Ho2O3 (Ia-3): calculated and measured properties

Longitudinal speed of sound: expt.: 5.139 km/s (Mn2O3 type, polycrystal, 298 K, resonance) | calculated: DFT-r2SCAN 5.42 km/s